Computed values

ωB97X-D3(BJ) gives gaseous Sn(CH2SiMe3)Cl3⁺ (doublet, cation of: trichloro(trimethylsilylmethyl)tin) (remark: the ion is at best metastable) a minimum Hirshfeld atomic spin population ρ$_{s}$(Cl) of 0.00 and a highest chlorine atomic spin population (Hirshfeld) of 0.01.
PBE0-D3(BJ)//ωB97X-D3(BJ) gives the gas-phase dissociation GeHEt → GeH + C2H5 (remark: not checked against measurements) a BDE at 0 K of 2.46 eV.
RPBE gives diffusion of the Al vacancy along the metastable form of the Σ5 (310)[001] symmetric tilt grain boundary in θ-CuAl2 (remark: not checked against measurements; metastable, as the host can rebuild around the defect) a migration barrier along [001] of 0.48 eV, a migration barrier along [1$\bar{3}$0] of 0.79 eV, a minimum migration barrier over directions, relative to the bulk value of -0.04 eV and a migration barrier in the easiest direction minus the bulk's, plus the segregation energy of -0.97 eV.
r2SCAN+rVV10 predicts that Ce-doped t-ZrO$_{2}$ (P42/nmc, 37.5% Ce on cation sites) (0 GPa, Zr$_{20}$Ce$_{12}$O$_{64}$ quasirandom supercell, single configuration) (remark: this method missed its lab check) has a mean static k value at fixed strain of 45.4, a smallest principal static relative permittivity, strain-clamped of 26.9, an intermediate principal component of the static permittivity tensor (clamped) of 47.3 and an ε$_{max}$^S (static, largest principal value) of 62.0.
HSE06 predicts that monoclinic Y$_{2}$Mo$_{3}$Si$_{4}$ (No. 14) (structure optimized with r2SCAN, axes chosen so that b > a > c) has a product of bulk resistivity and electron mean free path ρ$_{0λ}$ (constant λ, conductivity averaged over directions) of 68.0 ×10⁻¹⁶ Ω m².
DD-r2SCAN predicts that a silicon–fluorine defect pair (Si$_\text{Zr}$–F$_\text{O}$) in m-ZrO$_{2}$ (most stable geometry for each charge state) (remark: not checked against measurements) has a lowest eigenvalue of the elastic dipole tensor in charge state -1, with the Fermi level at the VBM (positive for lattice expansion) of 5.0 eV, an intermediate principal component of the defect elastic dipole in charge state -1, Fermi energy at the valence-band maximum, positive for a defect that expands the host of 9.8 eV and a P$_{max}$(q = -1, E$_{F}$ = E$_{VBM}$), largest eigenvalue of the elastic dipole tensor (positive = expansion) of 14.7 eV.
r2SCAN+rVV10 gives the Mo_2 cluster on H-terminated Si$_{0.5}$Ge$_{0.5}$(100)-(2×1) (one H per dimer atom) (putative global minimum, including any reaction with the surface) (remark: this method missed its lab check; an atom lies within the surface; includes the cost of raising sunken adatoms to the surface; it reacts with the surface, and a lower structure may well be missing) an energy gain per atom on clustering of isolated adatoms (positive if clustering is favourable) of 1.11 eV.
r2SCAN-D4/SMD//B3LYP-D4 with no outer waters predicts that aqueous complex formation ([La(HO$_{2}$)(H$_{2}$O)$_{7}$]^2+ + HO$_{2}$^- = [La(HO$_{2}$)$_{2}$(H$_{2}$O)$_{5}$]^+ + 2 H$_{2}$O) (ligand, in any protonation state: peroxide) (remark: the same calculation in ωB97M-V/SMD missed its lab check; the method's mean absolute error on like measurements is 8.8 log units) has a log10 K$_{assoc}$ at T = 25 °C of 9.3.